Calculated properties

| crystal | space group | functional | polarization extinction ratio (PER) of the wire grid at 365 nm [dB] | transmission of the wire grid at 365 nm [%] |
|---|---|---|---|---|
| Y5Ga2Sb2 | Cmce, No. 64 | Meep, on r2SCAN+rVV10 | 22.3 | 67 |